DFT results

* ordered Cs0.5Rb0.5Au [P4/mmm]: r2SCAN+rVV10 formation energy -0.28 eV per atom
* TiVO4 [Cmc21]: r2SCAN+rVV10 formation energy -2.98 eV per atom
* Na3MgAsS [P21/m]: hybrid DFT (HSE06) calculated least direct gap 1.68 eV
* LiPbInO4 [Imma]: hybrid DFT (HSE06) calculated least direct gap 2.59 eV
* FeCo3AlSi [P3m1], axis: c: PBE, intrinsic part, bands filled at 300 K anomalous Hall conductivity 105 S/cm, anomalous Nernst conductivity 0.10 A/(m K)
* Li2Pt [Fm-3m]: DFT (r2SCAN) calculated least direct gap 0.56 eV
* Ca2AsI [R-3m]: DFT-PBE calculated least direct gap 1.87 eV
* Ca2Mn2NiSb4 [P4mm]: DFT-PBE largest atomic moment 3.57 μB, magnetisation 0.00 T, size of the spin polarisation at Fermi level 0.0 %, lead of parallel spins over the best other order -218 meV per magnetic atom
* RbSn2Cl5 [I4/mcm]: HSEsol formation energy -1.35 eV per atom
* CsAgCuF5 [C2/c]: DFT (r2SCAN) density 5.04 g/cm³, energy above competing phases 22 meV/atom, cohesive energy 3.46 eV/atom, states at Fermi level 0.13 per eV per atom
* NaMoF4 [P21/c]: hybrid DFT (HSE06) calculated band gap 4.00 eV
* Tl2SeO4 [P-3m1]: r2SCAN+rVV10 density 7.21 g/cm³, energy above competing phases 7 meV/atom, cohesive energy 3.61 eV/atom [experimental value: Tl2SeO4 (Pnma): density 6.875 g/cm³]